RhNiCu3Al5 in P4mm, (100) in-plane biaxial strain of +1% by HSEsol -> density of states within about 0.2 eV of the Fermi level 0.225 states/eV per atom, mean in-plane stress, positive in tension 1.059 GPa
IrPtGe2Si2 in R-3m, lattice parameters set to IrNiGe2Si2 values by DFT (LDA) -> density of states within about 0.2 eV of the Fermi level 0.198 states/eV per atom
TiCo2Al in P4/mmm by DFT (r2SCAN) -> density of states within about 0.2 eV of the Fermi level 0.717 states/eV per atom, mean Fermi velocity 2.784 10⁵ m/s, Poisson's ratio (Hill average) 0.336
TaMoRuIr5 in Pmm2 by mBEEF -> density of states within about 0.2 eV of the Fermi level 0.440 states/eV per atom
YPd5Al4 in P4/mmm, uniaxial strain ε = +0.75% along [100] by r²SCAN+SOC (remark: doubtful) -> density of states within about 0.2 eV of the Fermi level 0.368 states/eV per atom
Hf2VTe6 in C2/m by rVV10 -> density of states within about 0.2 eV of the Fermi level 0.558 states/eV per atom, spin polarisation near the Fermi level 62.21 %, shear modulus (Hill average) 11.87 GPa, Young's modulus (Hill average) 31.36 GPa, largest spin moment on one atom 1.654 μB, Poisson's ratio (Hill average) 0.321
Ti5AgIn4 in P4/mmm by DFT (r2SCAN) -> density of states within about 0.2 eV of the Fermi level 0.799 states/eV per atom
GeSi6C in Amm2 by rSCAN -> density of states within about 0.2 eV of the Fermi level 0.065 states/eV per atom
InGaTe3 in R3m by rev-vdW-DF2 -> density of states within about 0.2 eV of the Fermi level 0.338 states/eV per atom
Zr3W3Ir2 in Pmm2, lattice parameters set to Zr3Nb3Ir2 values by DFT (r2SCAN) -> density of states within about 0.2 eV of the Fermi level 0.684 states/eV per atom
δ-tungsten carbide, uniaxial strain ε = +3% along [11-20] by DFT (LDA) -> density of states within about 0.2 eV of the Fermi level 0.155 states/eV per atom, mean Fermi velocity 5.334 10⁵ m/s, energy relative to the unstrained cell 16.03 meV/atom, uniaxial stress, positive in tension 17.66 GPa
LaPdPb in P-6m2, lattice parameters set to LaPdGa values by DFT (PBEsol) -> density of states within about 0.2 eV of the Fermi level 0.609 states/eV per atom, mean Fermi velocity 3.939 10⁵ m/s